bare W(110), bis(tert-butylimido)bis(dimethylamido)molybdenum adsorbed, 1.48 nm² cell
functional: optB88-vdW//r2SCAN+rVV10
remark: not checked against measurements
molecular adsorption energy (negative if bound): -4.79 eV

clean TiN(100), bis(ethylcyclopentadienyl)ruthenium adsorbed on a full inhibitor layer of chlorotrimethylsilane (bound by SiMe3Cl → SiC3H9* + Cl*; 2.2 per nm²), less one molecule per cell,, lateral cell area: 1.78 nm²
functional: rev-vdW-DF2//r2SCAN+rVV10
remark: not checked against measurements
molecular adsorption energy (negative if bound): -1.35 eV

Si(100)-(2×1), with one Cl on each dimer atom, PH3 adsorbed, 1.18 nm² cell
functional: r2SCAN+rVV10
remark: not checked against measurements
molecular adsorption energy (negative if bound): -0.15 eV

a-Al₂O₃ (7.2 OH/nm²), MoCl5 adsorbed on a full inhibitor layer of benzenethiol (bound by PhSH + OH* → C6H5S* + H2O; 2.7 per nm²), less one molecule per cell,, lateral cell area: 1.11 nm²
functional: r2SCAN+rVV10
remark: not checked against measurements; one patch of a glass that a learned potential made; the slab has a lower form
molecular adsorption energy (negative if bound): -1.69 eV

Ru (0001), bare, methoxo(methyl)bis(methylcyclopentadienyl)hafnium adsorbed on a full inhibitor layer of bis(dimethylamino)dimethylsilane (bound by SiMe2(NMe2)2 → SiC6H17N2* + ½ H2; 1.9 per nm²), lateral cell area: 1.57 nm²
functional: rev-vdW-DF2//r2SCAN+rVV10
remark: not checked against measurements
molecular adsorption energy (negative if bound): -0.70 eV

Cu (111), bare, NH3 adsorbed on a full inhibitor layer of acetylacetone (enol) (bound by Hacac → C5H7O2* + ½ H2; 2.7 per nm²), lateral cell area: 1.48 nm²
functional: rev-vdW-DF2//r2SCAN+rVV10
remark: r2SCAN+rVV10 missed its lab check on layers' densities and losses; includes a rearrangement of the surface
molecular adsorption energy (negative if bound): -0.55 eV

Cu native-oxide surrogate, Cu₂O(100) with 5.6 bridging OH per square nanometer, HfCl4 adsorbed on a full inhibitor layer of (dimethylamino)trimethylsilane (bound by SiMe3(NMe2) + H* → SiC3H9* + C2H7N; 2.8 per nm²), lateral cell area: 1.43 nm²
functional: r2SCAN+rVV10
remark: not checked against measurements
molecular adsorption energy (negative if bound): -0.35 eV

amorphous Si₃N₄, surface groups: 4.3 NH₂/nm² + 4.3 NH/nm², Mo(CO)6 adsorbed on a full inhibitor layer of butanoic acid (bound by nPrCOOH + NH2* → C4H7O2* + NH3; 4.3 per nm²), lateral cell area: 1.16 nm²
functional: HSE06-D3(BJ)//r2SCAN+rVV10
remark: not checked against measurements; one patch of a glass that a learned potential made; the slab has a lower form
molecular adsorption energy (negative if bound): -0.53 eV